formula & symmetry & case & theory & remark & surface formation energy [J/m2] \\
\hline
Al1 Ba1 O6 Sr1 Ta1 (110) & F$\bar{4}$3m & - & r2SCAN & - & 1.4 \\
C9 S1 (001) & C2/m & - & r2SCAN+rVV10 & - & 0.2 \\
Ca1 O12 Pt1 W3 (11$\bar{2}$0) & R$\bar{3}$ & - & r2SCAN & perhaps lowered by a distortion & 0.7 \\
Ga8 Mn2 Pd1 (101) & P4/mmm & - & r2SCAN & - & 1.1 \\
V5Si3 & I4/mcm & (112) surface & r2SCAN & - & 2.6 \\
ZrTiVMn3 & R3m & (10-11) surface & r2SCAN & - & 2.1 \\
Al1 Be1 Rh2 (101) & P4/mmm & - & r2SCAN & - & 2.5 \\
Pt1 Sc4 Si4 (114) & C2/m & - & r2SCAN & - & 1.4 \\
Zr2TiN2 & C2/m & (20-1) surface & r2SCAN & - & 1.7 \\
Ag1 Ga1 S4 Zn2 (010) & Pmn2$_{1}$ & - & r2SCAN+rVV10 & - & 0.6 \\
V8GaC4 & C2/m & (100) surface & r2SCAN & - & 2.7 \\
C4 Ta1 Tc4 Zr3 (100) & Pma2 & - & r2SCAN & - & 1.9 \\
Fe7Si & Pm-3 & (111) surface & r2SCAN & - & 2.1 \\
DyPtAu & Cmcm & (130) surface & r2SCAN & - & 1.1 \\
O7 Tl2 W2 (001) & P$\bar{1}$ & - & r2SCAN & - & 0.1 \\
Fe2 Sc1 Si2 Sm1 (001) & P4/nmm & - & r2SCAN & - & 0.7 \\